First-principles data

Task: estimate the PBE0-D3(BJ) result for the gas-phase reaction SiH3(NC4H8) → SiH2 + pyrrolidine (NC4H8: pyrrolidino) (remark: not checked against measurements).
Answer: reaction enthalpy at 298 K 286.2 kJ/mol and reaction entropy at 298 K and 1 bar 154 J/(mol K)

Task: estimate the r2SCAN-D4//PBE0-D3(BJ) result for the gas-phase reaction SiH(NMe2)3 + HF → SiHF(NMe2)2 + HNMe2 (remark: not checked against measurements).
Answer: reaction enthalpy at 298 K -94.1 kJ/mol

Q: What does ωB97M(2)//PBE0-D3(BJ) give for the gas-phase reaction VMe4 + NH3 → VMe3(NH2) + CH4 (remark: not checked against measurements)?
A: The reaction enthalpy at 298 K is -117.7 kJ/mol.

Q: What does CCSD(T)//PBE0-D3(BJ) give for the gas-phase reaction CH2CNH → CH2CN + H?
A: The reaction enthalpy at 298 K is 289.0 kJ/mol.